First-principles data

Crystal & Symmetry & Theory & Result \\
\hline
Tl2TeOF4 & Cmcm, no. 63 & r2SCAN+rVV10 & theoretical minimum vertical gap between the valence and conduction bands 3.97 eV; theoretical fundamental gap including spin–orbit effects 3.72 eV \\
CsNpVCl6 & P312, no. 149 & r2SCAN+U & magnitude of the Np spin magnetic moment with spin-orbit coupling 3.58 Bohr magnetons; magnitude of the V spin magnetic moment with spin-orbit coupling 2.52 Bohr magnetons; net spin magnetisation including spin-orbit coupling 6.87 μB per formula unit \\
Zr5Pb3Si & P63/mcm, no. 193 & r²SCAN & imaginary part of the interband dielectric function at 0.5 eV 41; imaginary part of the interband dielectric function at 0.75 eV 26; imaginary part of the interband dielectric function at 1 eV 22; imaginary part of the interband dielectric function at 1.25 eV 18; imaginary part of the interband dielectric function at 1.5 eV 23; imaginary part of the interband dielectric function at 2 eV 22 \\
LaAu3Al7 & R-3c & r²SCAN & mean imaginary dielectric constant ε₂ due to interband transitions at wavelengths of 800 to 2500 nm 28 \\
ScAg2Au8 & C2/m, no. 12 & r²SCAN & ΔE_f -0.29 eV per atom \\
ReBr5 & P-1, no. 2 & r2SCAN+rVV10 & on-site magnetic moment m_Re 1.33 Bohr magnetons \\
K2TlPuCl6 & P21/c, no. 14 & r2SCAN+U & magnetic moment 0.50 μB per atom \\
Sr2BiSbO6 & P21/c & r²SCAN & average volume per atom 14.7 A^3/atom \\